1. CHCCHC* on Si-terminated HfSi(210) (cell axes b < c < a): optB88-vdW//rev-vdW-DF2 (remark: the same calculation in rev-vdW-DF2 missed its lab check) formation energy w.r.t. CH₄(g) + H₂(g) 5.09 eV
2. acetylacetonate species MoO(acac) adsorbed on the (321) face of molybdenum, acac: acetylacetonate: rev-vdW-DF2 (remark: this method missed its lab check) formation energy ΔE_f with respect to solid molybdenum and gaseous CH₄, H₂O and H₂ 0.25 eV
3. Ru(acac)(CO) adsorbed on Ru/Si-terminated CsCl-type RuSi(110), acac: acetylacetonate: rev-vdW-DF2 (remark: this method missed its lab check) formation energy ΔE_f with respect to solid ruthenium and gaseous CH₄, H₂O and H₂ 6.16 eV
4. surface-bound CH₃CH(CH₃)NCHCNC(CH₂)CH₃ on silicon-terminated NiSi₂(111): optB88-vdW//rev-vdW-DF2 (remark: the same calculation in rev-vdW-DF2 missed its lab check) formation energy relative to CH₄(g), NH₃(g) and H₂(g) 6.99 eV
5. BC adsorbed on Ir(111): rev-vdW-DF2 (remark: this method missed its lab check) formation energy relative to BH₃(g), CH₄(g) and H₂(g) 0.27 eV
6. interstitial O in amorphous In-Ga-Zn oxide (In:Ga:Zn = 5:1:6), at a site where it rests at charge 0 as a peroxide ion, with O bonded to Zn at 2.00 Å, In at 2.18 Å, and O bonded to Zn at 2.05 Å, In at 2.20 Å, In at 2.34 Å, Fermi level at the conduction band minimum, against ½O2: HISS (remark: a learned potential made the glass; not checked against measurements, and a related check on crystals missed; one site in one model; includes a lasting rearrangement of the glass) defect formation energy E^f[X^q] for q = -2 -1.58 eV
7. one added water molecule (whole or as two hydroxyls) in amorphous InGaZnO4 (cooled at 3 K/ps), at a site beside a void where it rests at charge 0 as two hydroxyls, with O bonded to Ga at 1.90 Å, In at 2.29 Å, and O bonded to Ga at 1.99 Å, Ga at 2.05 Å, Zn at 2.21 Å, Fermi level at the conduction band minimum, against water vapour: r²SCAN (remark: a learned potential made the glass; not checked against measurements, and a related check on crystals missed; without dispersion; one site in one model) defect formation energy E^f[X^q] for q = 0 -1.31 eV
8. BN(C(CH₃)(NCH₃))(CH₃) surface species on ruthenium (10-15): RPBE//rev-vdW-DF2 (remark: the same calculation in rev-vdW-DF2 missed its lab check) formation energy with BH₃(g), NH₃(g), CH₄(g) and H₂(g) as reference species 2.26 eV
9. interstitial F in amorphous In-Ga-Zn oxide (In:Ga:Zn = 3:1:2), at a site where it rests at charge -1 as a fluoride ion, with F bonded to Ga at 2.22 Å, In at 2.28 Å, In at 2.44 Å, Fermi level at the conduction band minimum, against ½F2: HSE (remark: a learned potential made the glass; not checked against measurements; one site in one model; includes a lasting rearrangement of the glass) defect formation energy E^f[X^q] for q = -1 -3.22 eV
10. CN adsorbed on the Al/Sc-terminated Al₃Sc(111) surface: optB88-vdW//rev-vdW-DF2 (remark: the same calculation in rev-vdW-DF2 missed its lab check; the surface itself rearranges) formation energy relative to CH₄(g), NH₃(g) and H₂(g) 1.64 eV
11. interstitial oxygen in amorphous gallium zinc oxide (Ga:Zn = 5:1), at a site where it rests at charge 0 as a peroxide ion, with O bonded to Ga at 1.94 Å, Ga at 2.03 Å, and O bonded to Ga at 1.91 Å, Ga at 2.08 Å, Fermi level at the conduction band minimum, against ½O2: HSE (remark: a learned potential made the glass; not checked against measurements, and a related check on crystals missed; one site in one model) defect formation energy E^f[X^q] for q = 0 1.22 eV, defect formation energy E^f[X^q] for q = -2 -2.41 eV
12. SiH₃SiH₂SiH₂(ads) on TiSi₂(111) (C54 phase, Si termination) with a precoverage of 8.8 Si/nm², 1.36 nm² cell: optB88-vdW//rev-vdW-DF2 (remark: the same calculation in rev-vdW-DF2 missed its lab check on clean surfaces) formation energy w.r.t. SiH₄(g) + H₂(g) -0.76 eV, change in E_ads with respect to the pristine surface (positive = less strongly bound) -0.16 eV
13. interstitial Cl in amorphous In-Ga-Zn oxide (In:Ga:Zn = 2:1:2), at a site where it rests at charge -1 as a chloride ion, with Cl bonded to Zn at 2.57 Å, In at 2.58 Å, Fermi level at the conduction band minimum, against ½Cl2: DD-PBE0 (remark: a learned potential made the glass; not checked against measurements; one site in one model) defect formation energy E^f[X^q] for q = -1 -1.67 eV
14. SiClI₂ on the Mo/Si-terminated (110) surface of tetragonal MoSi₂: rev-vdW-DF2 (remark: this method missed its lab check) formation energy with HCl(g), SiH₄(g), HI(g) and H₂(g) as reference species -4.94 eV
15. near-interface V_Si in the Si(001)/SiO₂ system, interface model 3, 3.3 Å into the Si from interface 2, at a site bonded to 4 Si, Fermi level at the VBM of Si, against Si: r²SCAN (remark: one site in one model; a nearby site is lower; a lower state of another sort isn't counted; includes a wider rearrangement of the stack; the defect moves or rebonds away from this site; not checked against measurements) E^f (q = 0) 3.33 eV
16. CHNH2 adsorbed on Mo/N-terminated β-Mo2N(001): RPBE//rev-vdW-DF2 (remark: the same calculation in rev-vdW-DF2 missed its lab check) formation energy relative to CH₄(g), NH₃(g) and H₂(g) 1.49 eV
17. CHNH adsorbed on the Al/Co-terminated CoAl(110) surface: RPBE//rev-vdW-DF2 (remark: the same calculation in rev-vdW-DF2 missed its lab check) formation energy relative to CH₄(g), NH₃(g) and H₂(g) 1.46 eV
18. surface-bound CH₃NH on silicon-terminated Mo₃Si(110): RPBE//rev-vdW-DF2 (remark: the same calculation in rev-vdW-DF2 missed its lab check) formation energy relative to CH₄(g), NH₃(g) and H₂(g) 0.75 eV
19. H_i near the interface of nitrided SiO₂ with polar-face 4H-SiC, 3.5 Å into the amorphous SiO2 from interface 1, the Si face, (0001), of 4H-SiC against nitrided SiO2, bonded to 1 O at charge +1, bonded to 1 Si at charge -1, Fermi level at the VBM of 4H-SiC, against H2 molecules: r²SCAN (remark: one site in one model; its depth differs with its charge; not checked against measurements) E^f (q = +1) -0.22 eV
20. fluorine substituting for oxygen in amorphous indium zinc oxide with In:Zn = 1:1, at an O site originally bonded to Zn at 1.96 Å, In at 2.02 Å, In at 2.14 Å, Fermi level at the conduction band minimum, against ½F2 and ½O2: HSE (remark: a learned potential made the glass; not checked against measurements; one site in one model) defect formation energy E^f[X^q] for q = +1 -1.46 eV, defect formation energy E^f[X^q] for q = -1 0.48 eV
21. (O₂)_i in amorphous In–Ga–Zn–O (In:Ga:Zn = 1:4:1), at a site beside a void where it rests at charge 0 as a triplet O2 molecule, with O bonded to no metal, and O bonded to no metal, Fermi level at the conduction band minimum, against O2 gas: HSE (remark: a learned potential made the glass; not checked against measurements, and a related check on crystals missed; without dispersion; one site in one model) defect formation energy E^f[X^q] for q = 0 0.56 eV, defect formation energy E^f[X^q] for q = -1 0.46 eV, defect formation energy E^f[X^q] for q = -2 -0.15 eV
22. substitutional N at the O site in amorphous Ga₂O₃, at an O site originally bonded to Ga at 1.85 Å, Ga at 1.85 Å, Ga at 1.96 Å, Fermi level at the conduction band minimum, against ½N2 and ½O2: DD-PBE0 (remark: a learned potential made the glass; not checked against measurements, and a related check on crystals missed; one site in one model) defect formation energy E^f[X^q] for q = +1 7.22 eV, defect formation energy E^f[X^q] for q = -1 3.33 eV
23. Al(N(CH3)3) adsorbed on Rh(111) precovered with 9.9 AlCl per nm², 1.01 nm² cell: optB88-vdW//rev-vdW-DF2 (remark: the same calculation in rev-vdW-DF2 missed its lab check on clean surfaces; an adsorbed state may be short-lived) formation energy ΔE_f with respect to solid aluminum and gaseous CH₄, NH₃ and H₂ 2.25 eV
24. CHCHC adsorbed on the Ni/Si-terminated NiSi(111) surface: RPBE//rev-vdW-DF2 (remark: the same calculation in rev-vdW-DF2 missed its lab check) formation energy w.r.t. CH₄(g) + H₂(g) 4.32 eV